Formula  System  Functional  Remark  Result
otherwise H-covered Si(001)-2×1, with one Ge atom just under the site  reaction Cl* + H* → HCl(g) (recombinative desorption) at the two atoms of one dimer (Si-Cl and Si-H), 2.36 nm² cell  r2SCAN+rVV10  -  zero-point vibrational energy (ZPVE) correction to the reaction energy for forming the separated products -0.08 eV
Si(110) surface with its remaining dangling bonds terminated by H  reaction GeH3* + H* → GeH2* + H2(g) (elimination from an adsorbed fragment; the group's H leaves with the other site's H) at two bonded surface atoms (Si-GeH3 and Si-H), 1.25 nm² slab cell  r2SCAN+rVV10  the path's product lies well above the lowest  zero-point vibrational energy (ZPVE) correction to the reaction energy for forming the separated products -0.16 eV
non-crystalline Si3N4 with surface concentrations [NH2] = 4.3 nm⁻² and [NH] = 4.3 nm⁻²  etch step (*N)3Si(NH2) + HF(g) + H2O(g) → (*N)2SiF(NH2) + *NH + H2O(g) (HF breaking the Si-N back bond, with H2O as the proton's relay), Si site with initial Si-N bond lengths of 1.73, 1.73, 1.79 and 1.79 Å, cleavage of the 1.79 Å bond, 1.16 nm² surface cell  r2SCAN+rVV10  its edge-sharing tetrahedra may be unusually reactive; one patch of a glass that a learned potential made; one site of one small amorphous model; the surface is metastable, as it has a lower form  ΔZPE of reaction (isolated reactants to isolated products) 0.15 eV
hydroxyl-covered α-Al2O3(0001) surface bearing 15.3 bridging OH groups nm⁻²  reaction O-H* + O-Co(C5H5)* → (O)2Co* + CpH (later ligand exchange; following O-H* + CoCp2 → O-Co(C5H5)* + CpH; the grafted Co is bonded to one O and two OH of the surface), 1.37 nm² slab cell  r2SCAN+rVV10  its electronic state is in doubt; the initial surface has a lower form; the reference surface isn't in its lowest form; the surface rearranged as it relaxed  zero-point vibrational energy (ZPVE) correction to the reaction energy for forming the separated products -0.05 eV
otherwise H-covered Si0.75Ge0.25(001)-2×1, strained to the lattice of Si (−1.0%)  reaction Ge2H6(g) → GeH3* + GeH3* (dissociative adsorption; GeH3 goes to the Ge atom and GeH3 to the Si atom) at the two atoms of one dimer (bare Si and bare Ge), 2.36 nm² cell  r2SCAN+rVV10  one random arrangement of the alloy; other bonds change too; the product isn't quite the equation's  ZPE correction to the reaction energy, separated reactants → product -0.02 eV
α-cristobalite SiO2(101) surface with a single-silanol density of 4.9 nm⁻²  reaction O-Hf(NEtMe)3* + O → O-HfO(NEtMe)2* + NEtMe (ligand's substitution by a radical; following O-H* + Hf(NEtMe)4 → O-Hf(NEtMe)3* + HNEtMe; the grafted Hf is bonded to one O and one OH of the surface), 1.63 nm² slab cell  r2SCAN+rVV10  -  ΔZPE of reaction (separated reactants → separated products) -0.05 eV
amorphous Al3O3N network  reaction Al-N + H2O → Al-OH + H-N of one molecule with one Al-N bond, at one 1.88 Å bond picked for a low product, with the attacked Al bonded to 4 O and 1 N, and the leaving N to 4 Al at angles of 89°, 109° and 110° to the bond  r2SCAN+rVV10  a learned potential made the glass; other bonds change too; the molecule splits at another bond first; the attacked bond doesn't fully break  reaction-energy zero-point correction ΔZPE (free gas and pristine glass as reference) 0.12 eV
bare a-HfO2  ligand transfer O* + SF4 → O-SF3* + F*, which hands F to a top Hf atom (originally bonded to 5 O), lateral cell area of 1.19 nm²  r2SCAN+rVV10  one patch of a glass that a learned potential made  ZPE correction to the reaction energy (separated reactants → product) 0.02 eV
clean Ge(001)-(2×1) surface  reaction GeH2(g) → GeH2* (addition to dangling bonds; the Ge atom bridges the two sites) at neighbouring atoms of two dimers in one row (bare Ge and bare Ge), 2.56 nm² slab cell  r2SCAN+rVV10  -  ZPE correction to the reaction energy, separated reactants → product 0.13 eV